First-principles data

At the MS1 level, LaNiSi2 (R-3m) shows a computed band gap of 0.00 eV.

At the PET-MAD-S 1.6 (machine-learned potential) level, NaFeS3 (R-3) (biaxial ε∥ = -2%, (0001) plane) (remark: doubtful: it relaxed to a cell whose proportions differ from the given one's by over 8%) shows a volume of 18.6 Å³ per atom.

According to rVV10, Eu2GaAl (R3m) has a lowest optical phonon at the zone centre (negative if imaginary) of 83.96 cm⁻¹.

According to LDA, RbHBrI (Pm) (remark: doubtful: it includes the strain energy of another functional's geometry) has a formation energy of -1.11 eV per atom.

According to LDA, Mo2TiSe6 (C2/m) (remark: doubtful) has a density of states within about 0.2 eV of the Fermi level of 0.324 states/eV per atom.

At the GFN1-xTB (tight binding) level, Ga2AlAs3 (P3m1) shows a volume of 23.2 Å³ per atom.

At the r²SCAN level, Ti2Rh2CoNi3 (Fmmm) shows a density of states within about 0.4 eV of the Fermi level of 0.556 states/eV per atom, a spin polarisation near the Fermi level of -48.98 %, a highest zone-centre vibration of the computed cell of 279.9 cm⁻¹, a largest spin moment on one atom of 1.593 μB and an energy of mixing from TiRhCo2 and TiRhNi2 in the P4/mmm structure of -25.58 meV/atom.

At the PET-OMat-S (machine-learned potential) level, Mg4ZnCd3In4 (P-43m) shows a volume of 25.0 Å³ per atom.